Q: What does PBE give for Ta₂O₅(0 1 0) [Cmmm, #65] (13.1 Å film)?
A: The EA is 4.65 eV.
Experimentally, Ta2O5 (phase not stated) has an electron affinity of 3.3 eV.

Task: estimate the rev-vdW-DF2 result for a freestanding sheet of PbGeS₃ [P2₁/c, #14] (2 layers).
Answer: EA 4.23 eV

Q: What does PBEsol give for SnSiO₄(1 0 0) [P4̄2₁m, #113] (4.5 Å film)?
A: The EA is 5.38 eV.

Task: estimate the r2SCAN result for Li₂SiO₃(1 1 0) [Cmc2₁, #36] (13.7 Å film).
Answer: EA 2.00 eV

Task: estimate the PBE result for a freestanding sheet of Ga₂SeS (remark: doubtful).
Answer: EA 3.89 eV

Q: What does PBE give for InBP₂(112̄0) [P3m1, #156] (3.7 Å film)?
A: The EA is 4.36 eV.

Task: estimate the PBE+D3(BJ) result for a freestanding sheet of In₆Se₃Te₂S [Cm, #8] (2 layers) (remark: doubtful).
Answer: EA 4.27 eV

Task: estimate the PBE result for the (111) surface of cubic BaCl2 [Fm-3m] (12.8 Å film).
Answer: EA 1.77 eV